DFT-PBEsol run on Cl₄FeLi₂ in Cmmm, No. 65 finished: volume = 18.4 A^3/atom